alpha-Ta2C [P-3m1], +1.6% biaxial strain in the (11-20) plane; MACE-MPA-0 (machine-learned potential) (remark: without LO-TO splitting); maximum zone-center phonon frequency (no LO-TO splitting): 558 1/cm
Ge$_{2}$Sn [#129]; DFT (PBEsol); calculated band-gap energy: 0.00 eV
SrIn2PbCl6 [R3], on the lattice of CaIn2PbCl6; hybrid DFT (HSE06); calculated band-gap energy: 3.92 eV
cubic double perovskite NbAlSr$_{2}$O$_{6}$, +0.5% biaxial strain in the (110) plane; MACE-MPA-0 (machine-learned potential); total energy per atom referenced to zero strain: 0.631 meV per atom; direction-averaged in-plane stress σ$_{ip}$ (positive for tension): 1.643 GPa